First-principles data

crystal  space group  system  theory  result
rock salt NbC  Fm$\bar{3}$m  -  rev-vdW-DF2  electronic density of states near the Fermi level (within about 0.2 eV) 0.371 states/eV per atom; average Fermi velocity 8.008 10⁵ m/s
trigonal ScAl$_{2}$N$_{3}$  P3m1  -  DFT (LDA)  theoretical min. direct gap 2.979 eV
In3Al3NP5  P3m1  at 1.5 GPa  hybrid DFT (HSE06)  theoretical energy band gap 0.34 eV
trigonal Ca$_{2}$ZnF$_{6}$  P$\bar{3}$m1  -  DD-PBE0  theoretical energy band gap 10.63 eV